Simulation summary

Q: What does PBE give for Ta₆AuSb (Pm3̄, #200) (remark: doubtful: the cell and its end members may not have kept one structure)?
A: The energy relative to the composition-weighted average of Ta₃Sb and Ta₃Au in their Pm3̄n forms is 40.12 meV per atom.